Computed values

| crystal | symmetry | system | method | remark | surface energy per unit area [J/m^2] |
|---|---|---|---|---|---|
| cubic NbNiCuAl | F-43m | (110) slab, 8.5 Å thick layer | HSE12 | doubtful: it includes the strain energy of another functional's geometry | 2.0 |
| orthorhombic Fe5Zn | Cmmm | (010) slab, 11.8 Å thick layer | r²SCAN | doubtful: it includes the strain energy of another functional's geometry | 2.6 |
| monoclinic Ba2In2Bi2P | C2/m | (010) slab, 8.6 Å thick layer | PET-OMAD-S (machine-learned potential) | - | 0.5 |
| hexagonal MoNi3 | P63/mmc | (10-10) slab, 13.0 Å thick layer | LDA | doubtful: it includes the strain energy of another functional's geometry | 2.8 |
| monoclinic RuCo2Ni2Al5 | Cm | (11-20) slab, 4.1 Å thick layer | MACE-MPA-0 (machine-learned potential) | - | 1.9 |
| O3-sodium cobalt oxide | - | (11-20) slab, 5.8 Å thick layer | PET-OMat-S+D3(BJ) (machine-learned potential) | - | 1.5 |
| NaCuF3 | Pnma | (001) surface, 10.7 Å film | SevenNet-0+D3(BJ) (machine-learned potential) | doubtful: the cells may differ in a second way, such as a distortion that only some of them made, so their differences needn't come from the stated change | 0.5 |
| rutile MgF2 | P42/mnm | (101) surface, 12.8 Å film | PET-MAD-S 1.6 (machine-learned potential) | - | 0.9 |
| Fr2ScInCl6 | Fm-3m | (110) surface, 15.4 Å film | HSE06 | - | 0.1 |
| trigonal Pt2Au | P-3m1 | (0001) slab, 7.0 Å thick layer | rVV10+SOC | - | 1.7 |
| monoclinic LaZrNbN3 | P21/m | (010) slab, 9.9 Å thick layer | WC | doubtful: it includes the strain energy of another functional's geometry | 2.2 |
| monoclinic CdHg4ZnS6 | Cm | (010) slab, 18.4 Å thick layer | r²SCAN | - | 0.3 |